Simulation summary

ScAl3C3 (P63/mmc) by LDA (remark: without LO-TO splitting) → highest zone-center phonon 798 cm⁻¹